Computed values

GFN1-xTB (tight binding) predicts that GeSi4C5 [R3m] has a lowest zone-center optical phonon frequency (negative if imaginary) of 115.7 cm-1.

In experiments on AgF (rock salt (B1), Fm-3m), the density is 7.076 g/cm³. PBEsol gives hexagonal AgF (silver fluoride) [P63/mmc] a ρ_calc of 6.028 g/cm^3, an average nearest-neighbour interatomic distance of 2.365 Å, a lattice parameter a of 4.096 Å, a lattice parameter c of 4.811 Å and a mean bond length between the Ag site and its 4 nearest neighbours of 2.375 Å.

GLLB-SC gives monoclinic ZnMgSe2 [Cm] (uniaxially strained by -2.4% along [001]) an electron effective mass of 0.19 m0.

PBEsol gives cubic spinel zinc indate a V/N of 12.7 A^3/atom.